When the reaction HCHO* → HCO* + H* on Ru(0001) precovered with 1.3 DMPD per nm² (1.59 nm² cell, dmpd: 2,4-dimethylpentadienyl) is calculated with optB88-vdW//rev-vdW-DF2 (remark: the same calculation in rev-vdW-DF2 missed its lab check on clean surfaces' barriers; any barrier to entering the layer is left out), the E$_{TS}$ − E(gas-phase reactant) is -1.07 eV.
We ran r2SCAN+rVV10//rev-vdW-DF2 on the reaction N2H4* → NH2NH* + H* on Mo(110) precovered with 1.7 C6H6 per nm² (1.75 nm² cell) (remark: the same calculation in rev-vdW-DF2 missed its lab check on clean surfaces' barriers; any barrier to entering the layer is left out) and found that its E$_{TS}$ − E(gas-phase reactant) is -0.98 eV.
When the reaction Rh(EtCp)(cod)* → Rh(cyclo[CCH2CH2CHCHCH2CH2CH])(EtCp)* + H* on Rh(100) (cod: 1,5-cyclooctadiene) is calculated with r2SCAN+rVV10//rev-vdW-DF2 (remark: the same calculation in rev-vdW-DF2 missed its lab check; the path may rise further; only an estimate, as no saddle converged; further bonds break past the saddle), the E$_{TS}$ − E(gas-phase reactant) is -2.33 eV.
We ran optB88-vdW//rev-vdW-DF2 on the surface reaction SiH$_2$Cl$_2$* → SiH$_2$Cl* + Cl* over Si-terminated NbSi$_2$(10-12) with a preadsorbed Cl density of 9.1 per nm² (1.53 nm² surface supercell) (remark: the same calculation in rev-vdW-DF2 missed its lab check on clean surfaces' barriers; the layer has a lower arrangement that the search missed; the surface itself rearranges; counts from the reactant's rearranged layer; the top may be too high, as its layer is in a higher form than the reactant's; the search may have missed a lower arrangement of the layer; may include a further rebuilding of the surface; any barrier to entering the layer is left out; only an estimate, as no saddle converged) and found that its E$_{TS}$ − E(gas-phase reactant) is 1.47 eV.
When the reaction AlH3(N(CH3)3)* → AlH2(N(CH3)3)* + H* on Al-terminated RuAl(100) precovered with 5.6 Cl per nm² (1.07 nm² cell) is calculated with rev-vdW-DF2 (remark: this method missed its lab check on clean surfaces' barriers; the search may have missed a lower arrangement of the layer; any barrier to entering the layer is left out), the E$_{TS}$ − E(gas-phase reactant) is -2.57 eV.
When the reaction Ti(N(CH3)2)2Cl2* → Ti(CH3NCH2)(N(CH3)2)Cl2* + H* on Al-terminated γ-TiAl(110) precovered with 6.6 H per nm² (1.37 nm² surface supercell) is calculated with optB88-vdW//rev-vdW-DF2 (remark: the same calculation in rev-vdW-DF2 missed its lab check on clean surfaces' barriers; the layer has a lower arrangement that the search missed; counts from the reactant's rearranged layer; the top may be too high, as its layer is in a higher form than the reactant's), the E$_{TS}$ − E(gas-phase reactant) is -1.01 eV and the coverage-induced shift of the transition-state energy from its clean-surface value, both relative to the gas phase is -0.03 eV.
When Ni(iPr-amd)2* → Ni(CH$_3$CH(CH$_3$)NC(CH$_3$)NC(CH$_3$)CH$_3$)(iPr-amd)* + H* on Al/Ni-terminated NiAl(110) precovered with 4.9 C$_2$H$_5$ per nm² (1.64 nm² cell, iPr-amd: N,N'-diisopropylacetamidinate) is calculated with RPBE//rev-vdW-DF2 (remark: the barrier may be too high, as the path starts above the reactants' lowest state), the E$_{TS}$ − E(gas-phase reactant) is 3.22 eV.
When the reaction Co(iPr-amd)2* → Co(CH3CH(CH2)NC(CH3)NCH(CH3)CH3)(iPr-amd)* + H* on Co/Si-terminated CoSi(100) precovered with 10.2 H per nm² (1.56 nm² cell, iPr-amd: N,N'-diisopropylacetamidinate) is calculated with RPBE//rev-vdW-DF2 (remark: may be bound too weakly, as this method favours another spin), the E$_{TS}$ − E(gas-phase reactant) is 3.01 eV.
We ran rev-vdW-DF2 on the reaction Ir(CH2CHCHCH2)(Cp)* → Ir(CH2CHCCH2)(Cp)* + H* on Ir(111) precovered with 5.6 CO per nm² (1.61 nm² cell) (remark: this method missed its lab check on clean surfaces' barriers; the barrier may be too low, as DFT didn't follow the whole path; any barrier to entering the layer is left out; the saddle is mainly another motion than the bond's breaking) and found that its E$_{TS}$ − E(gas-phase reactant) is -0.70 eV.
We ran optB88-vdW//rev-vdW-DF2 on SiH$_2$Cl$_2$* → SiHCl$_2$* + H* on O-precovered, Si-terminated tetragonal WSi$_2$(112) (12.9 O/nm²) (1.24 nm² surface supercell) (remark: the same calculation in rev-vdW-DF2 missed its lab check on clean surfaces' barriers; the barrier may be too high, as the path starts above the reactants' lowest state; the surface itself rearranges; the layer rearranges into a higher form than its reference, and a lower one may exist; may include a further rebuilding of the surface) and found that its E$_{TS}$ − E(gas-phase reactant) is 1.40 eV and its coverage-induced shift of the transition-state energy from its clean-surface value, both relative to the gas phase is 1.53 eV.
We ran rev-vdW-DF2 on the bond scission step SiH$_2$I$_2$* → SiHI$_2$* + H* on the Ni/Si-terminated (111) facet of NiSi decorated with Ni adatoms at 7.8 nm⁻² (1.16 nm² surface supercell) (remark: this method missed its lab check on clean surfaces' barriers; the path may rise further; only an estimate, as no saddle converged; further bonds break past the saddle; the top lies below the separated reactants or products) and found that its E$_{TS}$ − E(gas-phase reactant) is -3.70 eV.
When SiH$_2$I$_2$* → SiHI$_2$* + H* on Ta-precovered, Si-terminated TaSi$_2$(10-12) (17.7 Ta/nm²) (1.53 nm² surface supercell) is calculated with r2SCAN+rVV10//rev-vdW-DF2 (remark: the same calculation in rev-vdW-DF2 missed its lab check on clean surfaces' barriers; the layer has a lower arrangement that the search missed; the surface itself rearranges; only an estimate, as no saddle converged; a reactant or product has no intact minimum), the E$_{TS}$ − E(gas-phase reactant) is -1.07 eV.
When the splitting of adsorbed SiHCl$_3$ into adsorbed SiHCl$_2$ and one Cl adatom on the Si-terminated (112) face of tetragonal MoSi$_2$ precovered with chlorine at an areal density of 8.1 atoms/nm² (1.24 nm² surface supercell) is calculated with r2SCAN+rVV10//rev-vdW-DF2 (remark: the same calculation in rev-vdW-DF2 missed its lab check on clean surfaces' barriers; the layer has a lower arrangement that the search missed; the surface itself rearranges; the layer rearranges into a higher form than its reference, and a lower one may exist; may include a further rebuilding of the surface), the E$_{TS}$ − E(gas-phase reactant) is 2.59 eV.
When the reaction SiH3CH3* → CH3* + SiH3* on Si-terminated CoSi2(111) precovered with 2.7 Me-amd per nm² (1.49 nm² cell, Me-amd: N,N'-dimethylacetamidinate) is calculated with RPBE//rev-vdW-DF2 (remark: the layer has a lower arrangement that the search missed; counts from the reactant's rearranged layer; the top may be too high, as its layer is in a higher form than the reactant's; the barrier may be too low, as DFT didn't follow the whole path), the E$_{TS}$ − E(gas-phase reactant) is 2.56 eV.